Calculated properties

A (111) thin film of Mg2Ge (thickness ≈ 11 Å) was studied in PBEsol, where its computed bandgap energy equals 0.48 eV.
Within PBE, a (110) thin film of FeCo (roughly 10 Å in thickness, outermost Fe sites occupied by Ti) is found to have a computed bandgap energy of 0.00 eV.